the second transition state in the aqueous cleavage of the Si-H bond of Si(OSiH3)(SiH3)(OH)-H (a cluster model of silicon with oxygen) by HF2⁻ (3 further explicit waters, etchant at 1 mol/L, associative path; at this point: Si-H breaks and H transfer) was studied in ωB97M-V/SMD//B3LYP-D4, where its Wiberg index of the scissile Si–H bond to the leaving group equals 0.40, its IAO net charge q(Si) of the central atom equals 1.43 e and its IAO charge on the leaving H equals -0.34 e.
Within ωB97M-V/SMD//B3LYP-D4, the first transition state in the aqueous oxidation of the Si-H bond of SiH(SiH3)2-H (a cluster model of silicon) by H2O2 with F⁻ (3 further explicit waters, etchant at 1 mol/L, its parts already together, multistep oxidation; at this point: Si-F forms) is found to have a Wiberg index of the scissile Si–H bond to the leaving group of 0.94, an IAO net charge q(Si) of the central atom of 0.37 e, an IAO charge on the leaving H of -0.13 e and a forming-bond Si–F Wiberg index of 0.15.
the first transition state in the aqueous cleavage of the Si-H bond of Si(GeH3)F2-H (a cluster model of SiGe) by HF2⁻ (3 further explicit waters, etchant at 1 mol/L, associative path; at this point: Si-F forms) was studied in ωB97M-V/SMD//B3LYP-D4, where its Wiberg index of the scissile Si–H bond to the leaving group equals 0.88, its IAO net charge q(Si) of the central atom equals 1.35 e, its IAO charge on the leaving H equals -0.19 e and its forming-bond Si–F Wiberg index equals 0.15.
the transition state in the aqueous oxidation of the Si-H bond of SiH(SiH3)2-H (a cluster model of silicon) by H2O2 with HCl (3 further explicit waters, etchant at 1 mol/L, its parts already together, one-step oxidation; at this point: Si-O forms, H-O forms, Si-H breaks, O-O breaks and H transfer) was studied in ωB97M-V/SMD//B3LYP-D4 (remark: probably too high, as this functional overestimates saddles with a long O-O bond), where its Wiberg index of the scissile Si–H bond to the leaving group equals 0.66, its IAO net charge q(Si) of the central atom equals 0.25 e, its IAO charge on the leaving H equals -0.02 e and its forming-bond Si–O Wiberg index equals 0.11.